First-principles data

* monoclinic ordered PtS0.25SeTe0.75 in Cm, neutral antisite S on the Pt sublattice (next to 5 Se and 1 Te), pure-element reservoirs, 24-atom supercell: r2SCAN+rVV10 energy of formation 2.1 eV
* orthorhombic LaRhNiP2 in Cmme: TM D(E) averaged from about 0.4 eV below to about 0.4 eV above E_F 0.499 states/eV per atom